Calculated properties

formula	method	remark	energy change on moving the defect from bulk CuAl$_{2}$ to the boundary (negative if energetically favourable) [eV]
diffusion of the interstitial F along the (101)[010] symmetric tilt grain boundary in θ-CuAl2	GGA-PBEsol	not checked against measurements; a lower structure of the clean boundary exists	-0.47